Simulation summary

With r2SCAN, we obtain for the (110) surface of olivine-type Tm2ZnS4 (terminated by 2 S, with ZnS2 beneath, from the bulk band edges) (remark: 4f levels left out) an ionization energy of 6.7 eV.
With HSE06, we obtain for the (110) surface of CuMg2InS4 (I-42m) (CuInS2-terminated, with S beneath, from the bulk band edges) an ionization energy of 6.4 eV.
With HSE06, we obtain for the (100) surface of half-Heusler ScNiBi (terminated by half a plane of Ni, with ScBi beneath, from the bulk band edges) an ionization energy of 3.6 eV.
Calculations on the (105) surface of Cu2HgO4 (I41/amd) (terminated by Cu (out of 3 Cu), with 2 O (out of HgO3) and Cu beneath, from the bulk band edges) with r2SCAN yield an ionization energy of 7.0 eV.